Simulation summary

Task: estimate the r²SCAN+rVV10 result for Cs2TlBiSe3 in P213.
Answer: compression modulus 16 GPa

Task: estimate the DFT (r2SCAN) result for cubic TcTiSb in F-43m.
Answer: calculated energy gap 0.00 eV

Task: estimate the r²SCAN+rVV10 result for Na4Bi2S in I4/mmm.
Answer: volume per atom 25.9 Å^3/atom

Q: What does hybrid DFT (HSE06) give for NdAgO2 in R-3m (remark: 4f levels left out)?
A: The calculated energy gap is 3.95 eV.

Task: estimate the DFT (r2SCAN) result for the (116) face of tetragonal AlOs2Re2W2V3 in I4/mmm.
Answer: surface energy 3.48 J/m²

Task: estimate the DFT (r2SCAN) result for tetragonal Ga9Cu2Ir4 in P-4c2.
Answer: calculated energy gap 0.00 eV

Task: estimate the r²SCAN+rVV10 result for the (11-2) face of monoclinic GaLaTe2 in P2_1/m.
Answer: surface energy 0.61 J/m²

Q: What does r²SCAN+rVV10 give for the (001) face of tetragonal HgPd2Hf in P4/nmm?
A: The E_vac − EF is 3.54 eV.

Q: What does r²SCAN0 give for rhombohedral AuPd7Zn7KF48 in R3?
A: The formation energy is -1.88 eV/atom.

Q: What does DFT (r2SCAN) give for rhombohedral Zn3Mg17Y3Ca3Li3H in R3m (non-spin-polarized)?
A: The formation energy is -0.14 eV/atom.

Task: estimate the r²SCAN+rVV10 result for monoclinic HfCdY2Rb4O8 in C2/m.
Answer: compression modulus 94 GPa

Q: What does r²SCAN+U give for Mg3Mo7O24 in P21?
A: The compression modulus is 25 GPa.

Task: estimate the r²SCAN+rVV10 result for trigonal ordered Ba0.5Sr0.5Mg2N2 in P-3m1.
Answer: ρ 4.23 g/cm^3, ΔE vs. competing phases 36 meV/atom and energy of cohesion 3.93 eV/atom

Q: What does r²SCAN+rVV10 give for monoclinic Sn2HfF8 in C2/m?
A: The volume per atom is 16.6 Å^3/atom.

Task: estimate the DFT (r2SCAN) result for trigonal Ti6Sc3C8 in P-31m.
Answer: ρ 4.36 g/cm^3, ΔE vs. competing phases 42 meV/atom, energy of cohesion 6.78 eV/atom and density of states at the Fermi level 0.14 per eV per atom

Q: What does DFT (r2SCAN) give for rhombohedral Hf8YCaC3N7 in R3m?
A: The ρ is 11.35 g/cm^3, the ΔE vs. competing phases is 5 meV/atom, the energy of cohesion is 7.41 eV/atom and the density of states at the Fermi level is 0.19 per eV per atom.

Q: What does DFT (r2SCAN) give for the (10-10) face of rhombohedral Ta4Ag3NaO12 in R3c?
A: The surface energy is 1.08 J/m².

Task: estimate the DFT (r2SCAN) result for La3TaS7 in P63.
Answer: ρ 4.90 g/cm^3, ΔE vs. competing phases 10 meV/atom and energy of cohesion 5.72 eV/atom

Q: What does DFT (r2SCAN) give for monoclinic Pt3SrO6 in C2/m?
A: The shear modulus is 38 GPa and the Young's modulus E is 100 GPa.

Q: What does DFT (r2SCAN) give for monoclinic Os15NiAs32 in C2/m?
A: The formation energy is -0.28 eV/atom.

Task: estimate the the study of a defect (r²SCAN, against HSE06's band edges) result for Ga on Ge's site in Li2Ag8Be5Ge4SiS20 in C2.
Answer: defect formation enthalpy at mid-gap EF under the growth conditions most favourable to the defect 0.02 eV

Task: estimate the the study of adsorption in HSE06 (starting from r²SCAN's structures) result for the (001) face of tetragonal Zn4Cu2Ni10N3 in I4/mmm.
Answer: E_ads(N) from HSE06 0.57 eV, E_ads(O) from HSE06 0.47 eV and HSE06 adsorption energy of N relative to that of O 0.10 eV

Q: What does DFT (r2SCAN) give for the (10-14) face of rhombohedral Hf3Cu4O8 in R-3m (remark: may be polar)?
A: The surface energy is 1.13 J/m².

Task: estimate the DFT (r2SCAN) result for YGa2 in I41/amd.
Answer: net magnetization 0.00 Bohr magnetons per atom